Simulation summary

Crystal; Symmetry; Case; Theory; CBM effective mass [m0]
CS2; P42/mnm; at p = 6 GPa; HISS; 0.63